DFT results

According to PBEsol, Ag1 Ca1 Sb1 [P6_3mc] (remark: without LO-TO splitting) has a highest-frequency Γ mode without LO–TO splitting of 219 cm-1.
At the HSE06 level, Ag1 Li2 P1 S4 [I-42m] (+2.25% shear strain between [100] and [001]) (remark: without LO-TO splitting) shows a highest-frequency Γ mode without LO–TO splitting of 546 cm-1.
At the r2SCAN level, Be2 Cd1 Te4 Zn1 [P3m1] (remark: without LO-TO splitting) shows a highest-frequency Γ mode without LO–TO splitting of 478 cm-1.
At the LDA level, LaH2I [P-3m1] (+5.4% shear strain between [11-20] and [0001]) (remark: without LO-TO splitting) shows a highest-frequency Γ mode without LO–TO splitting of 1070 cm-1.
At the PBEsol level, Ca2BeN2 [I4/mmm] (remark: without LO-TO splitting) shows a highest-frequency Γ mode without LO–TO splitting of 1208 cm-1.
According to Stillinger-Weber (force field), HgZnSeS [Cc] (-1.2% uniaxial strain along [010]) (remark: without LO-TO splitting) has a highest-frequency Γ mode without LO–TO splitting of 433 cm-1.
According to PBEsol, Br2 Cl4 Rb2 Sn1 [I4/mmm] (remark: without LO-TO splitting) has a highest-frequency Γ mode without LO–TO splitting of 292 cm-1.
At the HISS level, CaPdAg4 [F-43m] (remark: without LO-TO splitting) shows a highest-frequency Γ mode without LO–TO splitting of 243 cm-1.
According to r2SCAN, As1 Ca4 Cl1 S1 Se1 [I-4m2] (+1% uniaxial strain along [100], other dimensions held) (remark: without LO-TO splitting) has a highest-frequency Γ mode without LO–TO splitting of 229 cm-1.
At the HSE06 level, Ba1 Ca2 S3 [Immm] (remark: without LO-TO splitting) shows a highest-frequency Γ mode without LO–TO splitting of 250 cm-1.
At the EAM (force field) level, D022 TaNi3 [I4/mmm] (-1.2% biaxial strain in the (100) plane) (remark: without LO-TO splitting) shows a highest-frequency Γ mode without LO–TO splitting of 300 cm-1.
At the rVV10 level, PbBrI [P21/m] (-1% biaxial strain in the (100) plane) (remark: without LO-TO splitting) shows a highest-frequency Γ mode without LO–TO splitting of 120 cm-1.
At the PBEsol level, Au1 In1 Pd1 [C2/m] (remark: without LO-TO splitting) shows a highest-frequency Γ mode without LO–TO splitting of 166 cm-1.
At the LDA level, YGaI4 [C2/m] (remark: without LO-TO splitting) shows a highest-frequency Γ mode without LO–TO splitting of 185 cm-1.
At the vdW-DF-C09 level, Ag1 Al2 As1 Se2 [I-4m2] (remark: without LO-TO splitting) shows a highest-frequency Γ mode without LO–TO splitting of 399 cm-1.
According to HSE06, P1 Ru2 Si1 Y1 [I4mm] (on the lattice of YFe2SiP) (remark: without LO-TO splitting) has a highest-frequency Γ mode without LO–TO splitting of 532 cm-1.
At the PBEsol level, Mn4RhAu3 [I4/mmm] (remark: not the ground state; without LO-TO splitting) shows a highest-frequency Γ mode without LO–TO splitting of 239 cm-1.
At the PET-MAD-S 1.6 (machine-learned potential) level, Cu2 Sn1 Y1 [Fm-3m] (remark: without LO-TO splitting) shows a highest-frequency Γ mode without LO–TO splitting of 183 cm-1.
According to MACE-MPA-0 (machine-learned potential), B2 La2 Ni1 Pd1 Rh4 [I4/mmm] (-3% uniaxial strain along [001]) (remark: without LO-TO splitting) has a highest-frequency Γ mode without LO–TO splitting of 583 cm-1.
According to PBEsol, Ba4 Cl5 Sb1 [Immm] (remark: without LO-TO splitting) has a highest-frequency Γ mode without LO–TO splitting of 178 cm-1.
At the MACE-MPA-0 (machine-learned potential) level, Na1 S1 Se1 Y1 [Cmmm] (remark: without LO-TO splitting) shows a highest-frequency Γ mode without LO–TO splitting of 302 cm-1.
At the rVV10 level, S1 Sn2 Te1 [R-3m] (at 2 GPa) (remark: without LO-TO splitting) shows a highest-frequency Γ mode without LO–TO splitting of 162 cm-1.
According to PBEsol0+SOC, Ba1 O8 S2 Sr1 [R-3] (remark: without LO-TO splitting) has a highest-frequency Γ mode without LO–TO splitting of 1215 cm-1.
At the HSE06 level, Rh1 Y1 Zr2 [P4mm] (remark: doubtful: it relaxed to a cell whose proportions differ from the given one's by over 8%; without LO-TO splitting) shows a highest-frequency Γ mode without LO–TO splitting of 214 cm-1.
According to r2SCAN, Ag3 Fr1 P2 Rb2 [R-3m] (remark: without LO-TO splitting) has a highest-frequency Γ mode without LO–TO splitting of 302 cm-1.
According to PBEsol, ZnCd4SeTe4 [Imm2] (remark: without LO-TO splitting) has a highest-frequency Γ mode without LO–TO splitting of 183 cm-1.
According to PBEsol, Al1 Ga5 P6 [P3m1] (remark: without LO-TO splitting) has a highest-frequency Γ mode without LO–TO splitting of 452 cm-1.
According to r2SCAN, Ag1 Bi1 Br6 Li2 [R3] (+3% biaxial strain in the (0001) plane, other dimensions held) (remark: without LO-TO splitting) has a highest-frequency Γ mode without LO–TO splitting of 201 cm-1.
At the r2SCAN level, C1 Ge4 Si1 Sn2 [Fmm2] (+2.4% uniaxial strain along [001]) (remark: without LO-TO splitting) shows a highest-frequency Γ mode without LO–TO splitting of 543 cm-1.
According to HSE06, Co1 Pt1 Rh2 [I-4m2] (on the lattice of RuRh2Pt) (remark: doubtful: the run may have ended in a false, metastable or unconverged electronic or spin state; without LO-TO splitting) has a highest-frequency Γ mode without LO–TO splitting of 247 cm-1.
According to PBEsol, Al1 In2 Mg1 [I-4m2] (+3% biaxial strain in the (001) plane) (remark: without LO-TO splitting) has a highest-frequency Γ mode without LO–TO splitting of 203 cm-1.
According to PBEsol, Fe1 Nb2 V3 [R-3m] (+3% biaxial strain in the (0001) plane, other dimensions held) (remark: without LO-TO splitting) has a highest-frequency Γ mode without LO–TO splitting of 371 cm-1.